Compound  Case  Theory  Remark  Result
glassy AlOF  ligand transfer F* + AlCl(CH3)2 → CH3* + AlFCl(CH3), which hands CH3 to a top Al atom (originally bonded to 4 F and 2 O), 1.39 nm² surface cell  transition-state theory on HSE06-D3(BJ)//r²SCAN+rVV10  r2SCAN+rVV10 missed its lab check on barriers; a higher saddle may lie on the way; a lower path may exist; one site of one small amorphous model; other bonds change too; the barrier may be largely the molecule's release from another site; the products lie above the transition state; the starting site has a lower form  common logarithm of the elementary-step rate constant in s⁻¹ at 150 °C, referenced to the adsorbed state -12.6; common logarithm of the elementary-step rate constant in s⁻¹ at 250 °C, referenced to the adsorbed state -7.9; common logarithm of the elementary-step rate constant in s⁻¹ at 350 °C, referenced to the adsorbed state -4.8
α-cristobalite SiO2(101) surface with 4.9 single silanols/nm²  etch step (*O)3SiH + HF(g) + H2O(g) → (*O)2SiHF + *OH + H2O(g) (HF breaking the Si-O back bond, with H2O as the proton's relay), 1.63 nm² surface cell  transition-state theory on HSE06-D3(BJ)//r²SCAN+rVV10 with a CCSD(T) cluster correction  r2SCAN+rVV10 missed its lab check on barriers; the products lie above the transition state  decadic logarithm of the barrier-crossing rate constant in s⁻¹ from the adsorbed state at 25 °C -9.9; decadic logarithm of the barrier-crossing rate constant in s⁻¹ from the adsorbed state at 250 °C -0.8; decadic logarithm of the barrier-crossing rate constant in s⁻¹ from the adsorbed state at 600 °C 4.1
otherwise H-terminated Si(001)-(2×1)  reaction PH3(g) → PH2* + H* (dissociative adsorption) at the two atoms of one dimer (bare Ge and bare Ge), 2.36 nm² surface cell  transition-state theory on r²SCAN+rVV10  this method missed its lab check on barriers  log k (base 10, s⁻¹) referenced to the adsorbed state, T = 800 °C 9.2; log k (base 10, s⁻¹) referenced to the adsorbed state, T = 1000 °C 9.7
hydroxylated m-HfO2(-111) with 2.3 terminal and 2.3 bridging OH groups per nm²  reaction O-H* + Si(OEt)4 → O-Si(OEt)3* + EtOH (first ligand exchange), 1.31 nm² surface cell  transition-state theory on r²SCAN+rVV10  this method missed its lab check on barriers; the products lie above the transition state  log k (base 10, s⁻¹) referenced to the adsorbed state, T = 100 °C 5.6; log k (base 10, s⁻¹) referenced to the adsorbed state, T = 200 °C 7.1; log k (base 10, s⁻¹) referenced to the adsorbed state, T = 300 °C 8.1; log k (base 10, s⁻¹) referenced to the adsorbed state, T = 400 °C 8.8